Simulation summary

wurtzite zinc oxide, Al dopant on a Zn site (Al_Zn), charge +1, C3v symmetry, local vibrational mode: the highest of 5, 2-fold degenerate by r2SCAN meta-GGA (remark: its lab check passed, but had no case like this) => harm. freq. 697 cm-1
zinc-blende ZnS (space group F-43m, No. 216), vacancy-Al pair (V_Zn–Al_Zn), charge -1, Cs symmetry, local vibrational mode: the 5th highest of 5 found about its light atoms, mostly of atoms other than the defect's Al, in a phonon gap by r2SCAN meta-GGA (remark: its lab check passed, but had no case like this; the defect has a further local mode, which wasn't calculated) => harm. freq. 252 cm-1
cubic diamond (carbon), native C interstitial (C_i), charge -1, D2 but nearly D2d symmetry, local vibrational mode: the highest of 2, mainly a stretch of C-C by HSE06 at r2SCAN's lattice => harm. freq. 1944 cm-1
Ru(0001) covered by a quarter monolayer of hcp-hollow O in a (2×2) structure, band of the antisymmetric W-F stretch of F bonded to Ru and W (one mode per cell) at the reacting site after the step WF6 → WF5* + F*, lateral cell size 1.0 nm² by rev-vdW-DF2 (remark: such values missed their lab check in r2SCAN+rVV10; the product may have lower forms) => harm. freq. 457 cm-1